{"formula": "ScAl3O6", "sg": "#8", "case": "at the lattice parameters of ScGa3O6", "xc": "PBEsol", "remark": "doubtful: this method may have relaxed the cell to another structure than the given one", "electron band mass [m0]": 0.40}
{"formula": "K3SbS3", "sg": "R3c", "xc": "PBEsol", "electron band mass [m0]": 1.09}
{"formula": "HfTi3O8", "sg": "#12", "xc": "optB86b-vdW", "remark": "doubtful", "electron band mass [m0]": 0.98}
{"formula": "V2O5", "case": "sheet", "xc": "PBE", "electron band mass [m0]": 2.34}
{"formula": "GaAlS3", "sg": "#9", "case": "+1.5% biaxial strain in (001), no Poisson relaxation", "xc": "PBEsol", "electron band mass [m0]": 0.31}
{"formula": "HfTiO4 (hafnium titanate)", "sg": "#11", "case": "(010) biaxial strain, ε = -2.4%", "xc": "PBE", "electron band mass [m0]": 1.50}
{"formula": "Pb3TiZr2O9", "sg": "#65", "case": "at a pressure of 12 GPa", "xc": "PBEsol", "remark": "doubtful", "electron band mass [m0]": 0.80}
{"formula": "BiSbSe3", "case": "two-dimensional crystal, biaxial in-plane strain ε = +1.2%", "xc": "r2SCAN", "electron band mass [m0]": 0.13}
{"formula": "GeHf2N4", "sg": "#11", "xc": "PBEsol", "electron band mass [m0]": 0.44}
{"formula": "Cu2InAlO4", "sg": "P-3m1", "xc": "PBE+U+D3(BJ)", "electron band mass [m0]": 0.38}
{"formula": "Ga7Te10", "sg": "#155", "xc": "r2SCAN", "electron band mass [m0]": 0.75}
{"formula": "HfGeSi2O8", "sg": "#3", "xc": "r2SCAN", "electron band mass [m0]": 0.54}
{"formula": "ZrO2", "sg": "Pca21", "xc": "mBJ", "electron band mass [m0]": 1.39}
{"formula": "CuGaW2O8", "sg": "#3", "xc": "PBE", "electron band mass [m0]": 1.64}
{"formula": "Tl3SbTe3", "sg": "#160", "xc": "GLLB-SC", "electron band mass [m0]": 0.22}
{"formula": "Tl2Al2SSe3", "sg": "#156", "case": "-0.8% [1-100] uniaxial strain", "xc": "PBE+D3(BJ)", "electron band mass [m0]": 0.10}
{"formula": "SiC (silicon carbide)", "sg": "#187", "case": "+2% [1-100] uniaxial strain", "experiment": "unstrained SiC (phase not stated): electron mass 0.6 m_e", "xc": "r2SCAN+rVV10", "electron band mass [m0]": 0.41}
{"formula": "sinoite (disilicon dinitride oxide)", "xc": "r2SCAN", "electron band mass [m0]": 0.46}
{"formula": "Ta2O5", "sg": "Pmm2", "case": "+1.5% uniaxial strain along [010]", "xc": "PBEsol", "electron band mass [m0]": 0.55}
{"formula": "Br2Cl3F3", "sg": "#8", "case": "(001) biaxial strain, ε = +2.25%", "xc": "PBE+D3(BJ)", "remark": "doubtful", "electron band mass [m0]": 1.68}
{"formula": "Ga5P4As", "sg": "R3m", "xc": "PBE", "electron band mass [m0]": 0.19}
{"formula": "Na2YAuCl6", "sg": "#225", "case": "at a pressure of 4 GPa", "xc": "PBE", "electron band mass [m0]": 0.42}
{"formula": "MgZn3O4", "sg": "#156", "xc": "LDA", "electron band mass [m0]": 0.20}
{"formula": "rock salt lithium chloride", "case": "(110) biaxial strain, ε = +0.8%", "xc": "PBE", "electron band mass [m0]": 0.47}